Simulation summary

formula; symmetry; method; result
Cr1 Li2 O3; Fddd, orthorhombic; r²SCAN+U; "density 3.78 g/cm³; signed distance to the hull of all other phases (positive above) 17 meV per atom"
Th3Ni3Bi4; I-43d; HSE06 hybrid DFT; calculated smallest direct gap 1.18 eV